Computed values

r²SCAN gives ScH$_2$ in Pnma a formation energy of -0.5 eV/atom. Measurements on ScH2 (Fm-3m) find a formation enthalpy of -200 kJ/mol.
PBEsol predicts that PtPd$_3$Li$_2$H$_2$ in P4/mmm has an atomic volume of 11 Å³/atom.
G0W0 with spin-orbit coupling predicts that Ba$_2$AsCl in I4$_1$/amd has a calculated energy band gap of 1.5 eV.
r2SCAN with independent particles and HSE06's gap, at long wavelengths predicts that Sn$_2$NaRbP$_2$ in P$\bar{6}$m2 (gap: HSE06, wavelength: 589, thickness: 500) has a n(0) (IPA) of 3.04 and a static birefringence Δn (IPA) of 0.161.
DD-r2SCANH with spin-orbit coupling gives AgPbBr3 in R3c a calculated energy band gap of 3.2 eV.
PBE0 gives SnTiZn$_4$O$_8$ in Pmc2$_1$ a calculated energy band gap of 4.2 eV.
r²SCAN gives Rh$_3$Ru$_3$Ge$_8$ in I$\bar{4}$ an atomic volume of 16 Å³/atom.
PBEsol gives BeRuSc$_2$ in P4/mmm a formation energy of -0.3 eV/atom.
PBEsol, quasi-harmonic to first order predicts that Ga$_2$Cd$_2$Er in I4/mmm has a direction-averaged linear CTE at 300 K from PBEsol of 17.3 ×10⁻⁶ K⁻¹, a mean linear CTE (300–1000 K, PBEsol) of 17.8 ×10⁻⁶ K⁻¹, a GGA-PBEsol mean Grüneisen coefficient at 300 K of 2.00 and a PBEsol thermal pressure coefficient at 300 K of 3.98 MPa/K.
r2SCAN+rVV10 gives SnY$_2$Te$_5$Se$_2$ in Cmcm a magnetization M of 0.0 Bohr magnetons per atom.
r2SCAN+U gives CoIrO2 in R-3m an atomic volume of 10 Å³/atom.
anisotropic Eliashberg theory in r2SCAN gives BiRh$_3$H in Pm$\bar{3}$m an anisotropic Eliashberg T$_c$ (r2SCAN) of 0.8 K.
DD-r2SCANH with spin-orbit coupling gives AgK$_2$P in Cmcm an energy by which the lowest direct gap exceeds the band gap with the DD-r2SCANH functional of 0.10 eV.
anisotropic Eliashberg theory in r2SCAN gives PdRu$_2$Hf$_3$ in P$\bar{3}$m1 an anisotropic Eliashberg T$_c$ (r2SCAN) of 1.1 K.
r²SCAN predicts that AlVO4 in C2221 has an atomic volume of 20 Å³/atom.
r2SCAN+rVV10 predicts that Pb$_2$NaSbS$_4$ in Fmm2 has a magnetization M of 0.0 Bohr magnetons per atom.
r²SCAN gives OsHfSi in Pnma a magnetization M of 0.0 Bohr magnetons per atom.
r²SCAN gives Nb$_4$BAs$_3$ in P$\bar{6}$m2 a theoretical density of 7.57 g/cm^3 and a density of states at the Fermi level of 0.259 per eV per atom.
r²SCAN predicts that Ni$_3$Sc$_4$ in I4/mmm has an rms Fermi velocity of 4.47 10⁵ m/s and an intermediate plasma frequency ω$_p$ normalized to the smallest ω$_p$ of 1.0.
r²SCAN gives AlMgY in P$\bar{6}$2m a magnetization M of 0.0 Bohr magnetons per atom.
r²SCAN gives Y$_2$CBi in P6$_3$/mmc a theoretical density of 7.26 g/cm^3, an E$_{hull}$ (compound itself excluded from the hull) of 57 meV per atom, a cohesion energy of 5.27 eV/atom and a density of states at the Fermi level of 0.27 per eV per atom.
a calculation of effective masses (r2SCAN on HSE06's structure, without spin-orbit coupling) gives cubic In$_2$Ge$_2$O$_7$ a smallest principal effective mass of holes of 4.02 m0, a largest principal effective mass of holes of 4.02 m0, an energy separation to the next band at the valence band maximum of 0.00 eV, a closest approach in energy of the next band to the lowest conduction band in the vicinity of the CBM of 3.25 eV, a minimum VB1–VB2 splitting over states near the VBM of 0.00 eV and an absolute CBM offset between spin channels of 0.00 eV.
HSE06 predicts that WSb2O7 in Pc has a calculated energy band gap of 2.6 eV.
r2SCAN+rVV10 gives In$_2$PdMg$_2$ in P4mm a magnetization M of 0.0 Bohr magnetons per atom.